Simulation summary

BiAl(BO3)2 [R-3] by r2SCAN+rVV10 → volume 10.1 Å³/atom
CoIr3 [I4/mmm] by r²SCAN → volume 13.6 Å³/atom
Sc3SiTe2 [I4/mmm] by r²SCAN → volume 24.1 Å³/atom
bismuth cadmium oxide BiCdO3 [R3] by r²SCAN → volume 14.4 Å³/atom
Ti6CO2 [P-31m] by r²SCAN → volume 12.4 Å³/atom
CuAuInGaSe4 [I-4] by HSE06+D3 → volume 23.6 Å³/atom
lead beryllium zirconium oxide Pb15BeZr16O48 [Imm2] by r²SCAN → volume 14.4 Å³/atom
hafnium cobalt telluride Hf5Co2Te2 [Cmcm] by r²SCAN → volume 20.3 Å³/atom